Calculated properties

| crystal | symmetry | system | functional | remark | energy of formation [eV] |
|---|---|---|---|---|---|
| Ga2NP | P3m1, #156 | neutral Ga_P (site 3 of 3), 36-atom supercell, referenced to the pure elements | DFT-PBE | doubtful: it includes the strain energy of another functional's geometry | 2.2 |